Simulation summary

| compound | system | functional | remark | IP [eV] |
|---|---|---|---|---|
| BiIn2SbTe6 | 2D sheet | PW91 | doubtful | 5.22 |
| ferroelectric orthorhombic zirconium(IV) oxide | (100) surface plane, t_film = 7.9 Å | r2SCAN | - | 7.60 |